Computed values

- TiTa2VC3 [R3m], neutral V-on-Ta antisite (site 2 of 2), 28-atom cell, from the pure elements: HSE06 (remark: doubtful: it includes the strain energy of another functional's geometry) energy of formation 0.60 eV
- Mg5ZnO6 [#123], neutral zinc on the magnesium site (site 1 of 3), pure-element reservoirs, 48-atom supercell: LDA (remark: doubtful: it includes the strain energy of another functional's geometry) energy of formation 2.96 eV
- Hf4NbCN4 [#160], neutral hafnium vacancy (site 4 of 4), pure-element reservoirs, 30-atom supercell: HSE06 (remark: doubtful: it includes the strain energy of another functional's geometry) energy of formation 1.79 eV
- La6YSe8 [#139], neutral lanthanum vacancy, pure-element reservoirs, 30-atom supercell: vdW-DF (remark: doubtful: it includes the strain energy of another functional's geometry) energy of formation 1.62 eV
- MgAgZn2 [#119], neutral zinc vacancy (site 1 of 2), pure-element reservoirs, 32-atom supercell: r2SCAN+SOC (remark: doubtful: it includes the strain energy of another functional's geometry) energy of formation 0.80 eV
- Cd2ZnS2Se [#146], neutral zinc vacancy (next to 4 S), pure-element reservoirs, 48-atom supercell: LDA energy of formation 3.78 eV
- Ag2AuSn [#123], neutral tin vacancy, pure-element reservoirs, 32-atom supercell: r²SCAN energy of formation 0.58 eV
- Hf3Zr2Se6Te4 [#156], neutral selenium vacancy (site 1 of 6), pure-element reservoirs, 45-atom supercell: OFR2 (remark: doubtful: it includes the strain energy of another functional's geometry) energy of formation 3.74 eV